Calculated properties

According to r2SCAN meta-GGA, Co in an interstitial position (Co$_{i}$) in HfSiO$_4$ in I4$_1$/amd, #141 (remark: this charge state isn't settled) has a QTAIM charge of the Co atom with the defect in the +2 charge state of 1.29 e.

According to r2SCAN+rVV10, a top Co atom (originally bonded to 5 O) carrying 2 CH3COO (the surface has 2 H on its O atoms) on bare CoO(100) (1.42 nm² cell) has a Co Bader charge of 1.23 e, a net Bader charge of all ligands of -1.47 e, an outward shift of the Co atom of 0.75 Å, a smallest bond length linking the cobalt atom to the surface of 1.89 Å and a number of bonds anchoring the cobalt atom to the surface that remain of 2.

According to r2SCAN meta-GGA, Co on Y's site in YAG (Y3Al5O12) in Ia-3d has a QTAIM charge of the Co atom with the defect in the 0 charge state of 1.65 e, a QTAIM charge of the Co atom with the defect in the -1 charge state of 1.36 e and a QTAIM charge of the Co atom with the defect in the -2 charge state of 0.80 e.